DFT results

Compound	Space group	Case	Theory	Remark	Result
GaInTa2Hf2	No. 13	m/n superlattice, m = 2, n = 2	PET-OMat-S (machine-learned potential)	-	bulk modulus K 128 GPa
Mg2Ca6CN	No. 123	m/n superlattice, m = 1, n = 1	PBEsol	-	Debye temperature from elastic constants 394.6 K
NiCoZr2Ge2	No. 14	m/n superlattice, m = 2, n = 2	r2SCAN	-	mean atomic volume 15 Å³ per atom
PbGe5	No. 11	-	HSE06	-	computed band gap 0.0 eV
Cd3S2Se	No. 9	-	TASK	-	computed band gap 2.3 eV
ordered Mg0.5Cd0.5S	No. 122	-	SOGGA	-	hole effective mass (harmonic mean over directions) 0.499 m0
HgGeBi2	No. 122	-	OFR2	doubtful: it includes the strain energy of another functional's geometry	ΔEf 0.2 eV atom⁻¹
IrTiZr	No. 74	-	PBEsol	-	ΔEf -0.8 eV atom⁻¹
Cr2LuYO8	No. 119	m/n superlattice, m = 1, n = 1	mTASK	-	magnetic moment per atom 0.2 μ_B/atom
Co2Mn2TiZr	No. 44	m/n superlattice, m = 1, n = 1	PBEsol	-	magnetic moment per atom 0.3 μ_B/atom
SnTi3	No. 223	-	MACE-MPA-0 (machine-learned potential)	-	ΔEf -0.3 eV atom⁻¹
Pd4YCaSi2P2	No. 99	m/n superlattice, m = 1, n = 1	BLYP	doubtful: the k-mesh, or the interpolation on it, may be too coarse	electronic density of states near the Fermi level (within about 0.4 eV) 0.413 states/eV per atom